Computed values

A C atom (bonded to 3 H and C; 1.9 Å above the adsorbate-free surface's top heavy atom) of intact adsorbed AlEt3 on HfO2(001) (monoclinic, clean surface) (surface concentration Γ = 0.95 nm⁻²) was studied in r²SCAN ΔSCF on r²SCAN+rVV10 geometries (remark: not checked against measurements; the surface is metastable, as it has a lower form; at best metastable, as a reacted form is lower), where its core-level C 1s binding-energy shift (relative to C bonded to 3 H and C in gaseous AlEt3) equals -0.02 eV, its initial-state part of the C 1s shift (relative to C bonded to 3 H and C in gaseous AlEt3) equals 1.41 eV and its final-state (screening) part of the C 1s shift (relative to C bonded to 3 H and C in gaseous AlEt3) equals -1.43 eV.
A C atom (in C8H21N2Si; bonded to 3 C and N; C-C 1.52 to 1.53 Å, C-N 1.52 Å) of reacted SiH2(NHtBu)2 (split into C8H21N2Si (on Co and Si) and H (on Co and Si)) on bare CoSi2(111), ending in a Si-Co-Si trilayer (coverage 0.91 per nm²) was studied in RPBE ΔSCF on r²SCAN+rVV10 geometries (remark: not checked against measurements; other products may be lower), where its core-level C 1s binding-energy shift (relative to C bonded to N and 3 C in gaseous SiH2(NHtBu)2, after adding the adsorbate-free surface's work function) equals -0.14 eV.
Within r²SCAN ΔSCF on r²SCAN+rVV10 geometries, a C atom (bonded to 3 H and C; one of 2 alike) of intact adsorbed HNEt2 on clean Rh(111) surface (surface concentration Γ = 1.01 nm⁻²) (remark: not checked against measurements) is found to have a core-level C 1s binding-energy shift (relative to C bonded to 3 H and C in gaseous HNEt2, after adding the adsorbate-free surface's work function) of -0.73 eV, an initial-state part of the C 1s shift (relative to C bonded to 3 H and C in gaseous HNEt2, after adding the adsorbate-free surface's work function) of 1.57 eV and a final-state (screening) part of the C 1s shift (relative to C bonded to 3 H and C in gaseous HNEt2, after adding the adsorbate-free surface's work function) of -2.30 eV.
Within r²SCAN ΔSCF on r²SCAN+rVV10 geometries, a C atom (bonded to 3 H and N; one of 8 alike) of intact adsorbed Zr(NMe2)4 on dehydrated amorphous SiO2 with strained, exposed Si sites and 1.4 free OH/nm² (surface concentration Γ = 0.69 nm⁻²) (remark: not checked against measurements; one small patch, and a learned potential made the glass; the surface is metastable, as it has a lower form) is found to have a core-level C 1s binding-energy shift (relative to C bonded to 3 H and N in gaseous Zr(NMe2)4, a mean over 8 such atoms) of 0.81 eV, an initial-state part of the C 1s shift (relative to C bonded to 3 H and N in gaseous Zr(NMe2)4, a mean over 8 such atoms) of 1.53 eV and a final-state (screening) part of the C 1s shift (relative to C bonded to 3 H and N in gaseous Zr(NMe2)4, a mean over 8 such atoms) of -0.72 eV.
Within r²SCAN ΔSCF on r²SCAN+rVV10 geometries, a C atom (in C4H12NSi; bonded to 2 H, N and C; one of 2 alike) of the adsorbed product of the step Ge-H* + SiH2(NEt2)2 → Ge-SiH2(NEt2)* + HNEt2 on Ge(100)-(2×1), with one H on each dimer atom (coverage 0.78 per nm²) (remark: not checked against measurements; the product may have lower forms) is found to have a core-level C 1s binding-energy shift (relative to C bonded to 2 H, N and C in gaseous SiH2(NEt2)2) of -0.63 eV, an initial-state part of the C 1s shift (relative to C bonded to 2 H, N and C in gaseous SiH2(NEt2)2) of 0.56 eV and a final-state (screening) part of the C 1s shift (relative to C bonded to 2 H, N and C in gaseous SiH2(NEt2)2) of -1.19 eV.
Within r²SCAN ΔSCF on r²SCAN+rVV10 geometries, a C atom (bonded to 3 H and Ga; C-Ga 1.98 Å) of intact adsorbed GaMe3 on AlN (10-10) face with all top aluminum sites singly occupied by NH2 and all top nitrogen sites singly occupied by hydrogen (surface concentration Γ = 1.08 nm⁻²) (remark: not checked against measurements) is found to have a core-level C 1s binding-energy shift (relative to C bonded to 3 H and Ga in gaseous GaMe3) of -2.19 eV, an initial-state part of the C 1s shift (relative to C bonded to 3 H and Ga in gaseous GaMe3) of -1.26 eV and a final-state (screening) part of the C 1s shift (relative to C bonded to 3 H and Ga in gaseous GaMe3) of -0.93 eV.
Within PBEsol ΔSCF on r²SCAN+rVV10 geometries, a C atom (bonded to 3 H and N; one of 4 alike) of intact adsorbed Zr(NEtMe)4 on clean Cu(111) surface (surface concentration Γ = 0.67 nm⁻²) (remark: not checked against measurements) is found to have a core-level C 1s binding-energy shift (relative to C bonded to 3 H and N in gaseous Zr(NEtMe)4, a mean over 4 such atoms, after adding the adsorbate-free surface's work function) of -0.61 eV.
Within r²SCAN ΔSCF on r²SCAN+rVV10 geometries, a C atom (in C2H5S; bonded to 2 H, C and S) of reacted EtSH (split into C2H5S (on Al) and H (on O)) on hydroxyl-terminated alpha-Al2O3(1-102) with 4.1 terminal and 4.1 bridging OH groups per square nanometer (surface concentration Γ = 0.82 nm⁻²) (remark: not checked against measurements; other products may be lower) is found to have a core-level C 1s binding-energy shift (relative to C bonded to 2 H, C and S in gaseous EtSH) of -1.54 eV, an initial-state part of the C 1s shift (relative to C bonded to 2 H, C and S in gaseous EtSH) of -0.34 eV and a final-state (screening) part of the C 1s shift (relative to C bonded to 2 H, C and S in gaseous EtSH) of -1.20 eV.
A C atom (in C2H6Al; bonded to 3 H and Al; C-Al 1.95 Å) of the adsorbed product of the step AlMe3 → AlMe2* + Me* on clean rutile TiO2(110) (surface concentration Γ = 0.87 nm⁻²) was studied in PBEsol ΔSCF on r²SCAN+rVV10 geometries (remark: not checked against measurements; the product may have lower forms), where its core-level C 1s binding-energy shift (relative to C bonded to 3 H and Al in gaseous AlMe3) equals -1.04 eV.
Within PBEsol ΔSCF on r²SCAN+rVV10 geometries, a C atom (bonded to 2 F and C, and to Al of the surface; one of 2 alike) of intact adsorbed hexafluorobutadiene on clean Al(111) surface (surface concentration Γ = 0.91 nm⁻²) (remark: not checked against measurements; at best metastable, as a reacted form is lower) is found to have a core-level C 1s binding-energy shift (relative to C bonded to 2 F and C in gaseous C4F6, after adding the adsorbate-free surface's work function) of -4.11 eV.
A C atom (bonded to 3 H and O) of intact adsorbed MeOH on wurtzite ZnO(10-10) face after fluorination to 11.9 F atoms per nm² (surface concentration Γ = 0.75 nm⁻²) was studied in PBEsol ΔSCF on r²SCAN+rVV10 geometries (remark: not checked against measurements; the surface is metastable, as it has a lower form), where its core-level C 1s binding-energy shift (relative to C bonded to 3 H and O in gaseous MeOH) equals -0.14 eV.
Within PBEsol ΔSCF on HSE06 geometries, a C atom (bonded to 3 Si at 1.77 to 1.79 Å; 2.2 Å from the defect's centre; 0.7 Å into the 4H-SiC from the interface) at a Si vacancy with added 2 H (charge -2; 2.2 Å into the 4H-SiC from the interface) in a stack of SiO2 on 4H-SiC(11-20) (remark: atoms' shifts narrowly missed their lab check; one small model of the interface) is found to have a core-level C 1s binding-energy shift (relative to the same atom without the defect) of -2.52 eV, an initial-state part of the C 1s shift (relative to the same atom without the defect) of -2.40 eV and a final-state (screening) part of the C 1s shift (relative to the same atom without the defect) of -0.12 eV.
A C atom (in C5H7O2; bonded to 3 H and C; one of 2 alike) of reacted acetylacetone (enol) (split into C5H7O2 (on Ga) and H (on N)) on pristine GaN (10-10) facet (surface concentration Γ = 1.01 nm⁻²) was studied in HSE06 ΔSCF on r²SCAN+rVV10 geometries (remark: not checked against measurements; other products may be lower), where its core-level C 1s binding-energy shift (relative to C bonded to 3 H and C in gaseous Hacac, a mean over 2 such atoms) equals -1.04 eV.
Within r²SCAN ΔSCF on r²SCAN+rVV10 geometries, a C atom (bonded to 3 H and C; 5.1 Å above the adsorbate-free surface's top heavy atom; one of 3 alike) of intact adsorbed Mo(NtBu)2(NMe2)2 on O(2×2)/Ru(0001) surface with hcp-site O at 1/4 ML coverage (surface concentration Γ = 0.57 nm⁻²) (remark: not checked against measurements; the hole is probably overscreened in this small cell; a charge-transfer final state, so the main line may lie higher) is found to have a core-level C 1s binding-energy shift (relative to C bonded to 3 H and C in gaseous Mo(NtBu)2(NMe2)2, after adding the adsorbate-free surface's work function) of 0.61 eV and a final-state (screening) part of the C 1s shift (relative to C bonded to 3 H and C in gaseous Mo(NtBu)2(NMe2)2, after adding the adsorbate-free surface's work function) of -1.25 eV.
A C atom (bonded to 3 H and C) of intact adsorbed BuSH on hydroxylated monoclinic ZrO2(-111) surface (4.5 bridging OH/nm²) (surface concentration Γ = 0.75 nm⁻²) was studied in r²SCAN ΔSCF on r²SCAN+rVV10 geometries (remark: not checked against measurements; at best metastable, as a reacted form is lower; a bond of the surface opens), where its core-level C 1s binding-energy shift (relative to C bonded to 3 H and C in gaseous BuSH) equals -1.12 eV, its initial-state part of the C 1s shift (relative to C bonded to 3 H and C in gaseous BuSH) equals -0.05 eV and its final-state (screening) part of the C 1s shift (relative to C bonded to 3 H and C in gaseous BuSH) equals -1.07 eV.
A C atom (in C6H7; bonded to 3 H and C) of reacted Pt(MeCp)Me3 (split into C2H6Pt (on Ni and Si), C6H7 (on Ni and Si) and CH3 (on Si)) on bare Pnma-NiSi(010) (shortest cell edge along b) (surface concentration Γ = 0.89 nm⁻²) was studied in RPBE ΔSCF on r²SCAN+rVV10 geometries (remark: not checked against measurements; the thin slab distorts; the surface is metastable, as it has a lower form; other products may be lower), where its core-level C 1s binding-energy shift (relative to C bonded to 3 H and C in gaseous Pt(MeCp)Me3, after adding the adsorbate-free surface's work function) equals -1.25 eV.
Within PBEsol ΔSCF on r²SCAN+rVV10 geometries, a C atom (in C2H6Al; bonded to 3 H and Al; one of 2 alike) of the adsorbed product of the step AlMe3 → AlMe2* + Me* on bare MgO(100) (coverage 0.71 per nm²) (remark: not checked against measurements; the product may have lower forms) is found to have a core-level C 1s binding-energy shift (relative to C bonded to 3 H and Al in gaseous AlMe3) of -1.82 eV.
Within r²SCAN ΔSCF on r²SCAN+rVV10 geometries, a C atom (in C2H6GaO; bonded to 3 H and Ga) of the adsorbed product of the step O-GaMe2* + N2O → O-GaMe(OMe)* + N2 (earlier: GaMe3 binds at O-H and loses Me as CH4) on hydroxyl-covered β-Ga2O3(010) slab with 5.8 terminal and 5.8 bridging OH per nm² of surface (surface concentration Γ = 0.73 nm⁻²) (remark: not checked against measurements; the product may have lower forms) is found to have a core-level C 1s binding-energy shift (relative to C bonded to 3 H and Ga in gaseous GaMe3) of 0.10 eV, an initial-state part of the C 1s shift (relative to C bonded to 3 H and Ga in gaseous GaMe3) of 1.07 eV and a final-state (screening) part of the C 1s shift (relative to C bonded to 3 H and Ga in gaseous GaMe3) of -0.97 eV.
A C atom (bonded to 3 H and P; one of 3 alike) of gaseous trimethylphosphine (PMe3) (free molecule) was studied in all-electron r²SCAN ΔSCF on r²SCAN+rVV10 geometries, where its core-level C 1s binding-energy shift (relative to C bonded to 4 H in gaseous CH4) equals -0.56 eV.
A C atom (in C14H17Ru; bonded to H, 2 C and Ru; one of 4 alike) of reacted Ru(EtCp)2 (split into C14H17Ru (on Ir) and H (on Ir)) on clean Ir(111) surface (surface concentration Γ = 0.98 nm⁻²) was studied in PBEsol ΔSCF on r²SCAN+rVV10 geometries (remark: not checked against measurements; other products may be lower; a charge-transfer final state, so the main line may lie higher), where its core-level C 1s binding-energy shift (relative to C bonded to H, 2 C and Ru in gaseous Ru(EtCp)2, a mean over 8 such atoms, after adding the adsorbate-free surface's work function) equals 0.31 eV.
Within r²SCAN ΔSCF on r²SCAN+rVV10 geometries, a C atom (in C14H17Ru; bonded to H, 2 C and Ru, and to Ru of the surface) of reacted Ru(EtCp)2 (split into C14H17Ru (on Al and Ru) and H (on Ru)) on bare RuAl(110) (coverage 1.00 per nm²) (remark: not checked against measurements; other products may be lower) is found to have a core-level C 1s binding-energy shift (relative to C bonded to H, 2 C and Ru in gaseous Ru(EtCp)2, the lower in binding energy of 2 such, after adding the adsorbate-free surface's work function) of -0.61 eV, an initial-state part of the C 1s shift (relative to C bonded to H, 2 C and Ru in gaseous Ru(EtCp)2, the lower in binding energy of 2 such, after adding the adsorbate-free surface's work function) of 1.91 eV and a final-state (screening) part of the C 1s shift (relative to C bonded to H, 2 C and Ru in gaseous Ru(EtCp)2, the lower in binding energy of 2 such, after adding the adsorbate-free surface's work function) of -2.52 eV.
A complex of Hf-site Sr and O-site C (Sr_{Hf}–C_{O}) in ZrHfO4 (space group Pc) (polar orthorhombic phase, Hf and Zr in alternate (001) planes, charge 0, on the O site with 2 Zr at 2.04 to 2.16 Å and 1 Hf at 2.13 Å, atom: C with 2 O at 1.50 to 1.51 Å and 2 Zr at 2.12 to 2.25 Å, part of the defect) was studied in HSE06 ΔSCF on r²SCAN geometries (remark: such values missed their lab check), where its core-level C 1s binding-energy shift (relative to C on O's site at charge -2) equals 5.17 eV.
Within r²SCAN ΔSCF on r²SCAN+rVV10 geometries, a C atom (in C6H18HfN3; bonded to 3 H and N; C-N 1.45 Å) of reacted HfCp(NMe2)3 (split into C6H18HfN3 (on Si and Ti) and C5H5 (on Ti)) on bare TiSi2 (001) substrate (C54 phase) (surface concentration Γ = 0.64 nm⁻²) (remark: not checked against measurements; the thin slab distorts; the surface is metastable, as it has a lower form; other products may be lower; the hole is probably overscreened in this small cell; a charge-transfer final state, so the main line may lie higher) is found to have a core-level C 1s binding-energy shift (relative to C bonded to 3 H and N in gaseous HfCp(NMe2)3, after adding the adsorbate-free surface's work function) of -0.62 eV and a final-state (screening) part of the C 1s shift (relative to C bonded to 3 H and N in gaseous HfCp(NMe2)3, after adding the adsorbate-free surface's work function) of -1.81 eV.
A C atom (in a molecule with no bond to the surface; bonded to 3 H and C) of intact adsorbed acetic acid on a-Si3N4 with 4.3 NH2/nm² and 4.3 NH/nm² (surface concentration Γ = 0.86 nm⁻²) was studied in PBEsol ΔSCF on r²SCAN+rVV10 geometries (remark: not checked against measurements; one small patch, and a learned potential made the glass; the surface is metastable, as it has a lower form), where its core-level C 1s binding-energy shift (relative to C bonded to 3 H and C in gaseous AcOH) equals -2.19 eV.
A C atom (in C2H6N; bonded to 3 H and N; one of 2 alike) of the adsorbed product of the step ZrCp(NMe2)3 → Zr(C5H5)(NMe2)2* + NMe2* on pristine TiN (100) facet (surface concentration Γ = 0.86 nm⁻²) was studied in PBEsol ΔSCF on r²SCAN+rVV10 geometries (remark: not checked against measurements; the program warned about the relaxation's electronic state; the product may have lower forms; the hole is probably overscreened in this small cell), where its core-level C 1s binding-energy shift (relative to C bonded to 3 H and N in gaseous ZrCp(NMe2)3, after adding the adsorbate-free surface's work function) equals -1.87 eV.
Within r²SCAN ΔSCF on r²SCAN+rVV10 geometries, a C atom (in C2H6In; bonded to 3 H and In; C-In 2.17 Å) of the adsorbed product of the step InMe3 → InMe2* + Me* on bare InP(110) (coverage 0.68 per nm²) (remark: not checked against measurements; the product may have lower forms) is found to have a core-level C 1s binding-energy shift (relative to C bonded to 3 H and In in gaseous InMe3) of -0.56 eV, an initial-state part of the C 1s shift (relative to C bonded to 3 H and In in gaseous InMe3) of 1.36 eV and a final-state (screening) part of the C 1s shift (relative to C bonded to 3 H and In in gaseous InMe3) of -1.92 eV.
Within PBEsol ΔSCF on r²SCAN+rVV10 geometries, a C atom (in C2H5Al; bonded to 2 H, C and Al) of reacted AlEt3 (split into C2H5Al (on Pt) and 2 × C2H5 (on Pt)) on clean Pt(111) surface (surface concentration Γ = 0.94 nm⁻²) (remark: not checked against measurements; other products may be lower) is found to have a core-level C 1s binding-energy shift (relative to C bonded to 2 H, C and Al in gaseous AlEt3, after adding the adsorbate-free surface's work function) of -0.19 eV.
A C atom (in C2H5Zn; bonded to 3 H and C) of the adsorbed product of the step O-H* + ZnEt2 → O-ZnEt* + C2H6 on hydroxylated rutile SnO2(110) with 4.7 terminal and 4.7 bridging OH per nm² (surface concentration Γ = 0.78 nm⁻²) was studied in HSE06 ΔSCF on r²SCAN+rVV10 geometries (remark: not checked against measurements; the product may have lower forms), where its core-level C 1s binding-energy shift (relative to C bonded to 3 H and C in gaseous ZnEt2) equals -0.92 eV.
Within r²SCAN ΔSCF on r²SCAN+rVV10 geometries, a C atom (in C6H15NSi; bonded to H, N and 2 C; one of 2 alike) of reacted SiH3(NiPr2) (split into C6H15NSi (on Co) and 2 × H (on Co)) on clean Co(0001) surface (surface concentration Γ = 1.19 nm⁻²) (remark: not checked against measurements; other products may be lower; the hole is probably overscreened in this small cell) is found to have a core-level C 1s binding-energy shift (relative to C bonded to H, N and 2 C in gaseous SiH3(NiPr2), after adding the adsorbate-free surface's work function) of -0.36 eV.
Within HSE06 ΔSCF on r²SCAN geometries, a complex of an O interstitial and Si-site Be (O_{i}–Be_{Si}) in 4H-SiC (space group P6_3mc) (4H polytype, charge -2, on the Si site with 4 C at 1.89 to 1.90 Å, atom: C with 1 O at 1.43 Å and 3 Si at 1.82 to 1.86 Å, 1.4 Å from the defect) (remark: such values missed their lab check) is found to have a core-level C 1s binding-energy shift (relative to the same site in the perfect crystal) of -0.37 eV and a core-level C 1s binding-energy shift (relative to the mean over C's sites in the perfect crystal) of -0.39 eV.
Within HSE06 ΔSCF on r²SCAN+rVV10 geometries, a C atom (bonded to 3 H and N; C-N 1.44 Å) of intact adsorbed HfCp(NMe2)3 on adsorbate-free In2O3(111) in the bixbyite structure (surface concentration Γ = 0.56 nm⁻²) (remark: not checked against measurements; at best metastable, as a reacted form is lower) is found to have a core-level C 1s binding-energy shift (relative to C bonded to 3 H and N in gaseous HfCp(NMe2)3) of -0.34 eV.